Calculated properties

Within PBEsol on rescaled r2SCAN geometries, a free-standing 0.42 nm thick (10-11) film of Re in P63/mmc (4 atomic layers, both faces Re-terminated and cut 0.35 Å above the next layer) (remark: not checked against measurements) is found to have an energy ΔE above the bulk crystalline phase (T = 0 K) of 1.585 eV atom⁻¹ and an excess energy per unit nominal surface area at 0 K of 3.66 J m-2.

The band of the symmetric C-H stretch of CH3 bonded to In (2 modes per cell) at the reacting site after the step InMe3 → InMe2* + Me* on pristine Rh(111) (1.0 nm² cell) was studied in rev-vdW-DF2 (remark: not checked against measurements; the product may have lower forms), where its per-cell infrared absorption intensity for light polarized normal to the surface equals 11 km/mol.

The reaction Y-O-H* + SiH(NMe2)3 → Y-O-SiH(NMe2)2* + HNMe2 (next cycle's ligand exchange; following O-H* + YCp3 → O-Y(C5H5)2* + CpH and then O-Y(C5H5)2* + H2O → O-Y(C5H5)(OH)* + CpH and then O-Y(C5H5)(OH)* + H2O → O-Y(OH)2* + CpH; the grafted Y is bonded to three O and one OH of the surface) on SiO2(101) (α-cristobalite, 4.9 single silanols/nm²) (1.63 nm² cell) was studied in r2SCAN+rVV10 (remark: a surface group had already gained or lost an atom, unlike in the equation; the reference surface relaxed to a lower form; the starting fragment isn't quite the equation's), where its vacuum-referenced highest occupied level of the reacted slab once any volatile product has desorbed equals -5.20 eV, its post-reaction slab LUMO (vs. vacuum, any volatile product removed) equals -1.71 eV and its difference in surface-normal dipole per cell, reacted surface without any gaseous product minus the step's starting surface (positive towards the vacuum) equals -0.23 e Å.

the reaction Al(CH3)2Cl* → Al(CH3)2* + Cl* on Al-terminated Al3Ti(110) precovered with 8.6 Br per nm² (1.4 nm² cell) was studied in r2SCAN+rVV10//rev-vdW-DF2 (remark: the same calculation in rev-vdW-DF2 missed its lab check on clean surfaces' barriers; the layer has a lower arrangement that the search missed; the surface itself rearranges; counts from the reactant's rearranged layer; the top may be too high, as its layer is in a higher form than the reactant's; may include a further rebuilding of the surface), where its E_a,app (from the gas-phase reactant) equals 1.18 eV.

A complex of substitutional germanium on the lanthanum site and substitutional germanium on the lanthanum site (Ge_La–Ge_La) in hexagonal La2O3 (charge -1, spin 1/2, about C1 symmetry, nucleus: La with 7 O at 2.33 to 2.88 Å, 3.81 Å from the atom with the most spin) was studied in r2SCAN on HSE06 geometries (remark: this charge is never the stable one; the isotropic part lacks core polarization), where its ¹³⁹La isotropic hyperfine coupling constant equals 49.9 MHz and its anisotropic ¹³⁹La hyperfine coupling constant b (A∥ = a + 2b) equals 2.96 MHz.

A complex of substitutional carbon on the aluminum site and substitutional chlorine on the oxygen site (C_Al–Cl_O) in α-Al2O3 in R-3c, no. 167 (charge +1, spin 1/2, about C1 symmetry, nucleus: Cl with 3 Al at 2.13 to 2.27 Å and 1 C at 2.39 Å, part of the defect, 2.39 Å from the atom with the most spin) was studied in PBEsol on HSE06 geometries (remark: the sign means little, as η is near 1), where its ³⁵Cl nuclear quadrupole coupling constant e²qQ/h equals 10.9 MHz.

An Al atom (bonded to 3 N at 1.86 Å; 2.1 Å from the defect's centre; 4.0 Å into the Al0.25Ga0.75N from the interface at the Ga face (0001) of GaN) at an N vacancy (charge +1; 6.1 Å into the Al0.25Ga0.75N from the interface at the Ga face (0001) of GaN) in a stack of Al0.25Ga0.75N/GaN(0001) with the Al0.25Ga0.75N coherently strained to the substrate was studied in r2SCAN ΔSCF on HSE06 geometries (remark: atoms' shifts narrowly missed their lab check; one small model of the interface; the alloy is an ordered stand-in; the frozen core made Al's shifts 12% off in test molecules), where its shift in the aluminum 2p core-electron binding energy from its mean inside the pristine Al0.25Ga0.75N equals 0.81 eV.

A free-standing 0.43 nm diameter [110] nanowire of HfN in Fm-3m (4 atoms per repeat, as Hf2N2) was studied in RPBE on rescaled r2SCAN geometries (remark: not checked against measurements), where its energy ΔE above the bulk crystalline phase (T = 0 K) equals 1.419 eV atom⁻¹ and its excess energy per unit nominal surface area at 0 K equals 2.08 J m-2.